Simulation summary

Q: What does DD-r2SCAN give for interstitial Rh in monoclinic HfO2 (space group P21/c) (net spin 1 μB at charge 0 and 0 μB at charge -1) (remark: one charge is never the lowest (negative U); a lower electronic state was found; the host also self-traps holes; such values missed their lab check)?
A: The vertical emission energy if radiative (hole capture at charge -1) is 3.36 eV.

Task: estimate the HSE06-D3(BJ)//r2SCAN+rVV10 result for the reaction Ta(NMe2)5 → Ta(NMe2)4* + NMe2* (dissociative adsorption) on bare amorphous InGaZnO4 (1.16 nm² cell) (remark: r2SCAN+rVV10 missed its lab check on barriers; one patch of a glass that a learned potential made; other bonds change too).
Answer: activation barrier (from the adsorbed state) 0.69 eV, transition-state energy (relative to the separated reactants) -2.25 eV, reverse barrier 1.60 eV and overall barrier (largest rise from any state to a later one) 0.69 eV